Calculated properties

Calculations on Ti2MoCu (space group P4/mmm, #123) with DFT (r2SCAN) yield a unit cell dimension a of 3.179 Å, a c lattice constant of 5.988 Å, a ρ_calc of 7.002 g/cc, a mean nearest-neighbour distance of 2.692 Å and a Ti–neighbour distance averaged over the 14 closest atoms of 2.880 Å.